Calculated properties

With DFT-PBEsol, we obtain for monoclinic (P21/c) HfO2 where V occupies 12.5% of the cation sites and N occupies 6.25% of the anion sites (stress-free, one quasi-random Hf28V4O60N4 cell) (remark: not checked against measurements) a mean optical permittivity of 5.49.
With r2SCAN+rVV10, we obtain for t-Hf0.5Zr0.5O2 (P42/nmc) with 3.12% N on the anion sites and 1.56% compensating O vacancies (per O site) (clamped to the polar phase's (111) plane at +2% biaxial strain, in its own lowest orientation, one quasi-random Hf16Zr16O61N2 cell) (remark: not checked against measurements; the tetragonal cell is distorted, and is tetragonal only on average) a mean optical permittivity of 4.97.
Calculations on orthorhombic Pca2_1 Hf0.5Zr0.5O2 with La and Y on 6.25% and 6.25% of the cation sites and compensating V_O on 3.12% of the O sites (stress-free, one quasi-random Hf14Zr14La2Y2O62 cell) with DFT (LDA) (remark: not checked against measurements) yield a mean optical permittivity of 5.18.
Calculations on tetragonal (P42/nmc) HfO2 co-doped with Al on 3.12% and Y on 3.12% of the cation sites, with compensating vacancies on 1.56% of the O sites (stress-free, one quasi-random Hf30AlYO63 cell) with r2SCAN+rVV10 (remark: not checked against measurements; the tetragonal cell is distorted, and is tetragonal only on average) yield a mean optical permittivity of 4.63.
With DFT-PBEsol, we obtain for m-phase ZrO2 (P21/c) containing zinc at 6.25% and molybdenum at 6.25% of all cations (stress-free, one quasi-random Zr28Zn2Mo2O64 cell) (remark: not checked against measurements) a mean optical permittivity of 5.58.
Calculations on polar orthorhombic (Pca21) Hf0.5Zr0.5O2 with Al on 3.12% of the cation sites, Gd on 3.12% of the cation sites and compensating vacancies on 1.56% of the O sites (stress-free, one quasi-random Hf15Zr15AlGdO63 cell) with DFT (r2SCAN) (remark: not checked against measurements) yield a mean optical permittivity of 4.76.
With hybrid DFT (HSE06), we obtain for tetragonal (P42/nmc) Hf0.25Zr0.75O2 with Ba on 3.12% of the cation sites and compensating vacancies on 1.56% of the O sites (stress-free, one quasi-random Zr24Hf7BaO63 cell) (remark: not checked against measurements; the tetragonal cell is distorted, and is tetragonal only on average) a mean optical permittivity of 4.60.
With r2SCAN+rVV10, we obtain for orthorhombic Pca2_1 HfO2 with Al and Gd on 6.25% and 6.25% of the cation sites and compensating V_O on 3.12% of the O sites (stress-free, one quasi-random Hf28Al2Gd2O62 cell) (remark: not checked against measurements; the polar phase is strongly distorted) a mean optical permittivity of 4.59.
With DFT (r2SCAN), we obtain for Al,Mo-codoped polar orthorhombic Hf0.5Zr0.5O2 (Pca2₁) with 12.5% Al and 6.25% Mo on the cation sites (stress-free, one quasi-random Hf13Zr13Al4Mo2O64 cell) (remark: not checked against measurements) a mean optical permittivity of 4.85.
Calculations on ZrO2 in the monoclinic P21/c phase, anion-codoped with N (3.12% of anion sites) and Cl (3.12% of anion sites) (stress-free, Zr32O60N2Cl2 cell) with DFT (r2SCAN) (remark: not checked against measurements) yield a mean optical permittivity of 5.00.
Calculations on polar orthorhombic (Pca21) Hf0.75Zr0.25O2 with Gd on 6.25% of the cation sites and compensating vacancies on 1.56% of the O sites (stress-free, one quasi-random Hf23Zr7Gd2O63 cell) with hybrid DFT (HSE06) (remark: not checked against measurements) yield a mean optical permittivity of 4.43.
With DFT (r2SCAN), we obtain for tetragonal ZrO2:Ca,Nb (P42/nmc, 6.25% Ca and 12.5% Nb relative to all cations) (stress-free, one quasi-random Zr26Nb4Ca2O64 cell) (remark: not checked against measurements; the tetragonal cell is distorted, and is tetragonal only on average; the cell is held, and may deform if free) a mean optical permittivity of 5.04.
Calculations on Sc,V-codoped polar orthorhombic HfO2 (Pca2₁) with 9.38% Sc and 9.38% V on the cation sites (stress-free, one quasi-random Hf26Sc3V3O64 cell) with DFT (r2SCAN) (remark: not checked against measurements) yield a mean optical permittivity of 5.02.
Calculations on Sc,V-codoped polar orthorhombic HfO2 (Pca2₁) with 6.25% Sc and 6.25% V on the cation sites (stress-free, one quasi-random Hf28Sc2V2O64 cell) with DFT (r2SCAN) (remark: not checked against measurements) yield a mean optical permittivity of 4.92.
With hybrid DFT (HSE06), we obtain for La,W-codoped polar orthorhombic HfO2 (Pca2₁) with 6.25% La and 3.12% W on the cation sites (stress-free, one quasi-random Hf29La2WO64 cell) (remark: not checked against measurements) a mean optical permittivity of 4.45.